{"compound": "CuAlSn2O6", "space_group": "R3", "system": "at 8 GPa", "method": "rigid-ion Morse (force field)", "average volume per atom [Å³ per atom]": 9.9}
{"compound": "ZnCuO2", "space_group": "P4/mmm", "method": "rVV10", "average volume per atom [Å³ per atom]": 10.0}
{"compound": "GaAl3As2PSb", "space_group": "Pm", "method": "HISS", "average volume per atom [Å³ per atom]": 23.5}
{"compound": "Zn6S2TeSe3", "space_group": "P1", "system": "-0.75% uniaxial strain along [001]", "method": "Stillinger-Weber (force field)", "average volume per atom [Å³ per atom]": 22.8}